Simulation summary

formula & space group & case & method & result \\
\hline
MnIr4Al5 & P4/mmm, #123 & lattice parameters set to MnCo4Al5 values & PBEsol & mean nearest-neighbour distance 2.444 angstrom; average of the 8 shortest interatomic distances from the Ir site 2.483 angstrom \\
Pd3InSn2Sb6 & R-3, #148 & - & r²SCAN & formation energy per atom -0.21 eV/atom \\
LiMgFeO3 & Imm2, #44 & - & r2SCAN-L & maximum local spin moment 3.876 μB \\
Al5NAs2Sb2 & Cm & at 1 GPa & PBEsol+SOC & DOS near EF (about ±0.2 eV) 0.080 states/eV per atom \\
BeCu3S4 & P-43m & - & SevenNet-0 (machine-learned potential) & incompressibility 98 GPa \\
orthorhombic strontium molybdenum trioxide & - & applied [100]–[001] shear of +6.75% & HSE06 & calculated band gap 0.00 eV \\
LaScAl2O6 & P-3m1, #164 & [11-20] axis strained by +1.5%, remaining dimensions unchanged & r²SCAN & mean nearest-neighbour distance 1.933 angstrom; shortest Sc–X distance (X in the first shell) 2.186 angstrom; maximum distance from Sc to its first-shell neighbors 2.203 angstrom \\
Pb3SnSe3Te & Amm2, #38 & - & PBEsol & formation energy per atom -0.46 eV/atom \\